HfFe4Co (#216) by PET-OMat-S (machine-learned potential) → longitudinal speed of sound in a polycrystal 4.959 km/s, transverse speed of sound in a polycrystal 2.584 km/s, elastic Debye temperature 368.1 K
KBaP (F-43m) by PET-MAD-S 1.6+D3(BJ) (machine-learned potential) → longitudinal speed of sound in a polycrystal 3.695 km/s, transverse speed of sound in a polycrystal 1.956 km/s, elastic Debye temperature 197.0 K